DFT results

At the PBE level, a Bi-for-Ge substitution (Bi_Ge) in GeSi₇ (space group #146) (1 in 4) shows an electronic density of states near the Fermi level (within about 0.4 eV) of 0.192 states/eV per atom.

At the MACE-MPA-0 (machine-learned potential) level, CdZnGeO4 (space group Pmma) shows an incompressibility of 139 GPa.

At the PBE+D3 level, the (11-20) surface of Al2AsSb (space group R3m) (6.3 Å film) (remark: doubtful: it includes the strain energy of another functional's geometry) shows a γ_surf of 0.80 J m-2.

At the MACE-MPA-0+D3(BJ) (machine-learned potential) level, a Cl-for-Se substitution (Cl_Se) (next to 3 Mo) in WMoS₂Se₂ (space group #156) (1 in 8) shows a substitution energy of 0.13 eV.

According to LDA, the (010) surface of MgCdZn2S4 (space group Cm) (5.9 Å film) has an electron affinity χ of 4.00 eV.

At the LDA level, an isolated sheet of HfNbS₄ (space group #10) (1 layer) (remark: doubtful: it includes the strain energy of another functional's geometry) shows an E_form of -1.36 eV per atom.

At the PBEsol level, N substituting for B in Fe2AlB2 (space group Cmmm) (25% N) shows a lattice constant a of 2.782 angstrom, a unit-cell edge length b of 10.68 angstrom, a unit-cell edge length c of 3.103 angstrom, an average bond length at the dopant site (2 nearest neighbors) of 1.471 angstrom and a relative variation of the volume per atom of 3.620 %.

According to PBEsol, ZnCdTi₂O₆ (space group #146) has an atomic volume of 11.0 Å³ per atom.

According to LDA+U, the (001) surface of HfTiO4 (space group P21) (15.2 Å film) has a calculated min. direct gap of 2.956 eV.

At the PBE level, a neutral Ge monovacancy (V_Ge) (site 2 of 5) in SnGe₅Si₂ (space group #160) (32-atom cell) shows an electronic density of states near the Fermi level (within about 0.4 eV) of 0.186 states/eV per atom.

At the vdW-DF-cx level, Co₃Cu₂ (space group #71) shows a net magnetization of 0.95 μB per atom.

At the PET-OMat-S (machine-learned potential) level, the (100) surface of cassiterite (SnO₂) (4.8 Å film) shows a γ_surf of 1.09 J m-2.

In experiments on FeP2 (Pnnm), a = 4.99 Å (oP6, on the paper's own axes) and the density is 5.12 g/cm³ (X-ray). At the PBEsol level, marcasite-type FeP₂ shows a lattice constant a of 4.936 angstrom, a unit-cell edge length b of 5.600 angstrom, a unit-cell edge length c of 2.694 angstrom, a volumetric mass density of 5.253 g/cm³, a mean nearest-neighbour (NN) spacing of 2.221 angstrom and a minimum distance between any two atoms of 2.221 angstrom.

At the WC level, a film with its surfaces parallel to the (0001) planes of Co (about 14 Å thick) shows an electronic density of states near the Fermi level (within about 0.2 eV) of 0.911 states/eV per atom, a spin polarization P close to the Fermi level of -66.41 % and a largest local spin magnetic moment μ_spin of 1.725 μ_B.

According to PBEsol+D3(BJ), an isolated sheet of CaBiS₂F (space group #129) (1 layer) has a directional harmonic mean hole mass ⟨1/m_h*⟩⁻¹ of 0.083 mₑ.

According to PET-OMat-S (machine-learned potential), a B-for-C substitution (B_C) in Hf₂TiCN₂ (space group #156) (1 in 4) has a substitution energy of 0.84 eV.

According to PBEsol, a neutral In monovacancy (V_In) in hexagonal InN (under -1.5% of biaxial strain in the (0001) plane, 36-atom cell) has an average nearest-neighbor outward relaxation at the defect site of 0.191 angstrom and a maximum atomic displacement in the host lattice of 0.308 angstrom.

At the vdW-DF-C09 level, SbVN2Cl2 (space group R3m) (remark: doubtful: it includes the strain energy of another functional's geometry) shows an E_form of -0.67 eV per atom.

At the PET-OMat-S (machine-learned potential) level, Ga₂AlP₂Sb (space group #156) shows a lowest zone-centre optic mode frequency (negative when imaginary) of 48.80 cm^-1.

According to r²SCAN, MgPt₃N₃F₃ (space group #6) has a calculated bandgap energy of 0.00 eV.

At the PBE level, CSi₃ (space group #160) shows an electronic density of states near the Fermi level (within about 0.2 eV) of 0.186 states/eV per atom and an average Fermi velocity of 6.389 10⁵ m/s.

Experimentally, Ag (Fm-3m) has a mean surface energy of 1.1 J/m² (at the melting point). According to LDA, Ag(111) (space group #225) (4.8 Å film) has a γ_surf of 1.34 J m-2.

Experiment gives HfO2 (phase not stated) an electron affinity of 2.7 eV. At the HSE06 level, rutile HfO₂(001) (6.4 Å film) shows an electron affinity χ of 1.88 eV.

At the PBE level, Ba₂AgAuBi₂ (space group #187) shows an atomic volume of 34.1 Å³ per atom.

At the PBE level, Mg9ZnCd2O12 (space group C2/m) shows a CBM effective mass of 0.33 mₑ.

According to rev-vdW-DF2, TaNbN₂(100) (space group #44) (5.9 Å film) (remark: doubtful: it includes the strain energy of another functional's geometry) has a γ_surf of 3.37 J m-2.

According to PBE, SrCd₂P₂(0001) (space group #164) (7.3 Å film) has a mean nearest-neighbour (NN) spacing of 2.711 angstrom, a slab thickness between the outermost nuclei of 4.992 angstrom and a minimum distance between any two atoms of 2.590 angstrom.

According to r²SCAN, ZrTaIr₂Si₂(100) (space group #31) (5.8 Å film) has an E_vac − E_F of 4.59 eV.

According to PBEsol, Mg₄ZnO₅ (space group #71) has a CBM effective mass of 0.31 mₑ.

At the PW91 level, WMoSi₂(10-10) (space group #164) (10.7 Å film) shows an electronic density of states near the Fermi level (within about 0.2 eV) of 0.575 states/eV per atom.

At the PBEsol level, a neutral Sb antisite on the B site (Sb_B) in In₂BSbAs₂ (space group #8) (30-atom cell) shows a maximum atomic displacement in the host lattice of 0.749 angstrom.

According to PBEsol, NaScSi₂O₆ pyroxene(001) (7.7 Å film) has an electron affinity χ of 3.68 eV.